Formula, Symmetry, Case, Method, Remark, Computed smallest direct gap [eV]
As₂Ga₅P₂Sb, Imm2, -, r2SCAN, -, 0.851
barium silver arsenide Ba₂AgAs, Fm3̄m, -, PBE0, -, 1.386
Ge₇STe₆, R3̄m, -, r2SCAN, doubtful: the gap is so narrow that the bands may be crossed or inverted, 0.122
Al₆As₅P, P4̄m2, at p = 4 GPa, GW (G0W0@r2SCAN), -, 2.174